Computed values

Within PBEsol, tetragonal KNaLiVSe4 (I-4) is found to have a Debye temperature from elastic constants of 141.7 K.
Within PBEsol, rhombohedral BaSr2Al3Sn3H3 (R3) is found to have a Debye temperature from elastic constants of 312.1 K.
orthorhombic Li2CdGeSe2Te2 (Fmm2) was studied in PBEsol, where its Debye temperature from elastic constants equals 176.0 K.
orthorhombic Nb2IrCo5 (Amm2) was studied in PBEsol, where its Debye temperature from elastic constants equals 498.5 K.
Within PBEsol, LaMnAsO6 (P312) is found to have a Debye temperature from elastic constants of 489.7 K.
Within PBEsol, monoclinic BaO2 (C2/m) (remark: doubtful: it relaxed to a cell whose proportions differ from the given one's by over 8%) is found to have a Debye temperature from elastic constants of 341.8 K.
rhombohedral Ba4MgTe5 (R-3m) was studied in PBEsol, where its Debye temperature from elastic constants equals 171.8 K.
orthorhombic In5NP3As (Imm2) was studied in PET-OMAD-S (machine-learned potential), where its Debye temperature from elastic constants equals 281.0 K.